First-principles data

Q: What does r²SCAN give for a (1 0 0)-oriented SrTaIr2Al surface (I-4m2) (d_slab = 6.3 Å)?
A: The electron work function is 3.8 eV.

Q: What does optPBE-vdW give for the (10-11) surface of U2PN2 (P-3m1) (8.7 Å film) (remark: doubtful: it includes the strain energy of another functional's geometry)?
A: The γ_surf is 2.0 J/m2.

Q: What does HSE give for a (0 1 0)-oriented Ti4Ni2P3 surface (Amm2) (d_slab = 21.4 Å)?
A: The N(E) within ~0.2 eV of E_F is 0.381 states/eV per atom.

Q: What does GGA-PBEsol give for the Vac_Zn[0] defect (site 1 of 2) in Zn3Al (I4/mmm) (supercell size: 32 atoms, chemical potential limit: Zn-rich)?
A: The energy of formation is 0.5 eV.

Task: estimate the r2SCAN+D3(BJ)-ATM result for InGaSTe (P-6m2).
Answer: calculated highest occupied to lowest unoccupied eigenvalue gap 0.000 eV

Q: What does r²SCAN give for LaBiIn2O6 (Pmn2_1)?
A: The cell volume per atom is 14 Å^3/atom.

Task: estimate the GGA-PBEsol result for a (11-20)-oriented AlGeO3 surface (P-31m) (d_slab = 9.7 Å).
Answer: E_vac − E_CBM 5.3 eV

Task: estimate the GGA-PBEsol result for a neutral Ba-on-Al antisite in BaMnAl3 (Pm-3m) (40-atom cell) (remark: doubtful).
Answer: N(E) within ~0.4 eV of E_F 0.418 states/eV per atom

Q: What does r²SCAN give for Ca substituting for La (11-fold site) in La5Ni5Cu2 (C2/m) (1 in 15)?
A: The substitutional energy is 0.5 eV.

Task: estimate the r2SCAN+rVV10 result for Sn substituting for Al (14-fold site) in LuMn4Al8 (C2/m) (1 in 16).
Answer: N(E) within ~0.4 eV of E_F 0.549 states/eV per atom

Task: estimate the r2SCAN+rVV10 result for an ultrathin sheet of TiSnPtSe6 (P312) (1-layer-thick film).
Answer: E_vac − E_CBM 5.4 eV

Task: estimate the LDA result for a (1 0 0)-oriented TiNb4 surface (C2/m) (d_slab = 13.4 Å) (remark: doubtful: it includes the strain energy of another functional's geometry).
Answer: γ_surf 2.7 J/m2

Task: estimate the r²SCAN result for Mo substituting for Mg in zinc-blende MgSe (F-43m) (1 in 27).
Answer: length of lattice vector a 5.951 Å, avg. dopant–NN distance (4 neighbors) 2.619 Å and relative change in volume per atom 0.191 %

Task: estimate the GGA-PBEsol result for the (010) surface of Mn2TiS4 (Cm) (8.0 Å film) (remark: doubtful).
Answer: nearest-neighbor distance averaged over all atoms 2.243 Å, film thickness (nucleus to nucleus) 7.544 Å and shortest interatomic contact 2.131 Å

Q: What does HSE give for a (1 1 0)-oriented Zr3TiRh4 surface (P4/mmm) (d_slab = 6.6 Å)?
A: The N(E) within ~0.2 eV of E_F is 0.434 states/eV per atom.

Task: estimate the Stillinger-Weber (force field) result for the (010) surface of ZnSe (Pmmn) (6.1 Å film).
Answer: γ_surf 0.4 J/m2
Experiment gives ZnSe (F-43m) a surface energy of 0.6 J/m² ((110) face, fracture energy, fracture experiments).

Task: estimate the HSE result for a (0 1 0)-oriented InGa2Sb3 surface (Cmc2_1) (d_slab = 11.4 Å).
Answer: calculated E_g 0.8 eV

Task: estimate the HISS result for RbTlS (P3m1).
Answer: calculated smallest direct gap 2.425 eV

Task: estimate the r2SCAN+SOC result for the In_Pd defect (next to 4 Al and 8 Pd) in TaPd6Al (P4/mmm) (1 out of 24).
Answer: substitutional energy 0.9 eV

Task: estimate the optB88-vdW result for Mg3HfZr12 (P4/mmm).
Answer: N(E) within ~0.4 eV of E_F 1.120 states/eV per atom

Q: What does GGA-PBEsol give for Ti6CSb2 (P-62m)?
A: The N(E) within ~0.4 eV of E_F is 0.877 states/eV per atom.

Task: estimate the HSE result for a (11-20)-oriented Zr3TiAs4 surface (P3m1) (d_slab = 9.3 Å) (remark: doubtful: it includes the strain energy of another functional's geometry).
Answer: γ_surf 1.5 J/m2

Task: estimate the MACE-MPA-0+D3(BJ) (machine-learned potential) result for HfSn2S6 (C2/m).
Answer: cell volume per atom 22 Å^3/atom

Q: What does MACE-MPA-0 (machine-learned potential) give for an ultrathin sheet of Sn3Se2S4?
A: The ΔE_f is -0.4 eV atom⁻¹.